Computed values

PBE0-D3(BJ)//ωB97X-D3(BJ) gives the electron-induced ion-pair dissociation of gaseous CrO<sub>2</sub>(NH<sub>2</sub>)<sub>2</sub> into NH<sub>2</sub>⁺ and CrO<sub>2</sub>(NH<sub>2</sub>)⁻ (remark: not checked against measurements; the double hybrid and the other functionals disagree; a structure keeps a stray imaginary mode) a 0 K thermochemical limit for the reaction of 11.44 eV.
HSE06 on r2SCAN geometries gives an In atom (bonded to 6 O; 4.00 Å from the defect) at interstitial H (charge -1; as a hydroxyl; nearest metals Zn at 2.4 Å, Zn at 2.5 Å, In at 2.8 Å, In at 2.9 Å and In at 2.9 Å) in amorphous In-Ga-Zn-O (In:Ga:Zn = 2:2:1) (remark: such values missed their lab check, which had only other elements; a learned potential made the glass; metals trap two of the electrons, and in HSE06 such forms are almost never as stable as charge +1; includes a lasting rearrangement of the glass) a nuclear quadrupole interaction constant C_Q(¹¹⁵In) of -255 MHz.
ωB97M-V/SMD//B3LYP-D4 predicts that the aqueous-phase reaction of F⁻ with Ge(SiH<sub>3</sub>)<sub>2</sub>(OH)-H (SiGe cluster model) that breaks the Ge-H bond (3 additional explicit water molecules, 1 M etchant, associative mechanism) (remark: this method missed its lab check) has a ΔE<sub>elec</sub> of the reactant complex vs. separated reactants of -40.9 kJ mol⁻¹, a relative electronic energy of the adduct intermediate (separated reactants set to zero) of -28.3 kJ mol⁻¹, an electronic energy of the second transition state relative to the separated reactants (Ge-H breaks and 2 H transfers) of 86.2 kJ/mol and an electronic energy of the product complex relative to the isolated reactants of -23.5 kJ mol⁻¹.
LAK on r2SCAN geometries gives β-Ga<sub>2</sub>O<sub>3</sub> (C2/m) with 4.17% Sc occupancy of the Ga sublattice (N_Sc = 1.6×10²¹ cm⁻³) (periodic neutral impurity centers of C<sub>1h</sub> symmetry, 6 O in the first coordination shell, pristine r2SCAN lattice vectors, non-SOC calculation) (remark: not checked against measurements) a scattering potential of the dopant for conduction electrons (product of cell volume and r.m.s. matrix element, wave vector change 0.67 Å⁻¹, 1.21 eV from the band edge) of 43 eV Å³.
scalar-relativistic PBE0 gives the He–Cr pair (neutral atoms, isolated) (lowest electronic state found, unrestricted calculation) (remark: unlike r2SCAN's) a number of spin-up minus spin-down electrons with the atoms 0.4 Å apart of 0.00 and a number of spin-up minus spin-down electrons with the atoms 0.7 Å apart of 0.00.
r²SCAN predicts that wurtzite AlN co-doped with Zn (25% of cation sites) and Hf (25% of cation sites) (fully relaxed, single Al<sub>24</sub>Zn<sub>12</sub>Hf<sub>12</sub>N<sub>48</sub> SQS, single domain) (remark: not checked against measurements) has a piezoelectric coefficient e<sub>33</sub> of 2.80 C/m2, a piezoelectric coefficient e<sub>31</sub> of -0.55 C/m2, a piezoelectric coefficient e<sub>15</sub> of -0.26 C/m2 and an effective piezoelectric stress coefficient e<sub>31</sub>,f of a clamped film of -2.29 C/m2.
rev-vdW-DF2 predicts that decomposition of surface-bound SiCl<sub>2</sub>F to SiCl<sub>2</sub>* and F* on Ru/Si-terminated CsCl-type RuSi (110) (remark: not checked against measurements) has a reaction energy at infinite separation of the adsorbed species of 0.71 eV.
ωB97M-V//ωB97X-D3(BJ) gives the gas-phase dissociation NiF(dmap)⁺ → NiF⁺ + dmap (dmap: 1-dimethylamino-2-propoxo) (remark: not checked against measurements) an energy of dissociation at 0 K of 5.30 eV.
r2SCAN+rVV10 gives wurtzite ZnO co-doped with Li (25% of cation sites) and In (25% of cation sites) (fully relaxed, single Zn<sub>24</sub>Li<sub>12</sub>In<sub>12</sub>O<sub>48</sub> SQS) (remark: this method missed its lab check) an ε<sub>∞</sub> perpendicular to c of 4.28 and a high-frequency dielectric constant parallel to the c axis of 4.39.
r2SCAN+rVV10 gives polar orthorhombic (Pca21) HfO2 ((111) film at 0% biaxial strain, single domain, axis 1 the long one and 3 along the polarization as counted from fluorite) (remark: not checked against measurements) a C<sub>11</sub> of 414 GPa, a C<sub>22</sub> of 420 GPa, a C<sub>33</sub> of 408 GPa, a C<sub>23</sub> of 135 GPa, a C<sub>13</sub> of 121 GPa and a C<sub>12</sub> of 160 GPa.
r2SCAN+rVV10 predicts that methoxo(methyl)bis(methylcyclopentadienyl)hafnium adsorbed on a full inhibitor layer of ethanol (bound by EtOH → C2H5O* + ½ H2; 4.7 per nm²), less one molecule per cell, on bare copper(111) (1.48 nm² supercell) (remark: the inhibitors move aside, over an unknown barrier) has a shortest H–Cu distance between the molecule and the surface (H in the molecule, Cu in the surface) of 2.64 Å, a z(Hf, precursor) − z(top heavy atom, undisturbed layer) of 1.9 Å and a Bader net charge of the adsorbate of -0.02 e.
r2SCAN on r2SCAN+rVV10 geometries predicts that a surface Ti atom (bonded to 10 Si; 2.2 Å below the surface's top heavy atom; one of 4 alike) of clean C54-TiSi<sub>2</sub>(001) slab (remark: the thin slab distorts; the surface is metastable, as it has a lower form) has a Ti Bader charge (ground state) of 1.21 e and a q<sub>Bader</sub>(Ti) with the core hole (hole charge included) of 0.81 e.
HSE06 on r2SCAN geometries predicts that a Ga atom (bonded to 4 O; 2.88 Å from the defect) at an O vacancy holding one H (charge -1; as H on metal; the missing O was bonded to 1 In and 3 Ga; nearest metals In at 2.0 Å, Ga at 2.1 Å, Ga at 2.2 Å, Ga at 2.4 Å and Ga at 3.2 Å) in a-In-Ga-O (cation ratio In:Ga = 1:2) (remark: such values missed their lab check; a learned potential made the glass; metals trap two of the electrons, and in HSE06 such forms are almost never as stable as charge +1) has a ⁷¹Ga NMR quadrupolar coupling parameter C_Q of 15.5 MHz.
RPBE on rescaled rev-vdW-DF2 geometries gives interstitial F in the Ir(111) subsurface (least strongly bound atom of the F adlayer (10.3 nm⁻², 6 per cell), lowest-energy site at a depth of 2.15 to 4.3 Å, other adatoms remaining on the surface) (remark: the same calculation in rev-vdW-DF2 missed its lab check on pure metals) an energy relative to the F adatom of 6.12 eV.
PBE0-D3(BJ) gives the gas-phase reaction Y(vinyl)3 → Y(vinyl)2 + vinyl a reactant Y-C distance to the leaving group of 2.306 Å, a sum of Wiberg-Mayer bond orders to the leaving ligand of 0.71, a relaxed bond force constant k<sub>relaxed</sub> for the bond that dissociates of 175 N/m, a Bader charge of the leaving ligand in the reactant of -0.68 e and a D<sub>e</sub> (frozen fragment geometries) of 373 kJ mol⁻¹.
rev-vdW-DF2 on r2SCAN+rVV10 geometries gives one Ne atom in OSG (SiCOH) with one methyl group per three Si atoms (modeled as Si<sub>30</sub>C<sub>10</sub>O<sub>55</sub>H<sub>30</sub>) (bottleneck in one glass cell, ring composition 13 Si + 13 O, center-to-nearest-atom distance 1.55 Å in the unperturbed host, shortest contact r(Ne···H) = 2.25 Å) (remark: not checked against measurements; the glass is a bond-switching model) an overall permeation barrier along the optimal minimum-energy path (MEP) through the glass, referenced to the isolated gas species of 0.26 eV and an E<sub>a</sub> for diffusion (highest transition state on the easiest route through the glass vs. the most stable site) of 0.35 eV.